Computed values

We ran r²SCAN+rVV10 on B-site Zr substitutional in a freestanding hexagonal BN sheet (remark: depends on the cell's size; a lower bound, as the guest's own compounds aren't counted; not checked against measurements) and found that its formation energy when neutral (B-rich, with Zr from hcp Zr) is 4.08 eV and its formation energy when neutral (N-rich, with Zr from hcp Zr) is 1.39 eV.
We ran HSE06 on Ni_Mo–H_ad defect pair in a free-standing trigonal-prismatic (2H) MoS₂ monolayer (remark: a hybrid suits the metal reservoir poorly; a lower bound, as the guest's own compounds aren't counted; not checked against measurements) and found that its formation energy when neutral (Mo-rich, with Ni from fcc Ni and H from H2 gas) is 4.31 eV and its formation energy when neutral (S-rich, with Ni from fcc Ni and H from H2 gas) is 1.39 eV.